1. RbNaCdF<sub>6</sub> (space group P312), [11-20]–[0001] shear strain: +1.5%: DFT (r2SCAN) (remark: doubtful: two programs disagree under PBEsol) minimum first-shell coordination distance d<sub>min</sub> of F 2.052 Å
2. SrMoF<sub>6</sub> (space group C2/m): DFT (PBEsol) minimum first-shell coordination distance d<sub>min</sub> of F 1.922 Å, longest F bond length in the first coordination shell 1.969 Å
3. ScSeF (space group C2/m): HSE06+D3 minimum first-shell coordination distance d<sub>min</sub> of F 2.177 Å, longest F bond length in the first coordination shell 2.189 Å
4. TlSbF<sub>4</sub> (space group C2): hybrid DFT (HSE06) minimum first-shell coordination distance d<sub>min</sub> of F 1.943 Å, longest F bond length in the first coordination shell 2.073 Å